Simulation summary

crystal	space group	system	theory	result
Ge3SiO8	P3221, no. 154	F interstitial defect (F_{i})	the study of a defect (r2SCAN, against HSE06's band edges)	defect formation energy at mid-gap under the most favorable growth conditions 2.07 eV; interstitial E_f at E_F = E_g/2 (elemental chemical potential) -0.47 eV
Cd3ZnS4	Pmn21	-	HSE06	E_f -0.8 eV/atom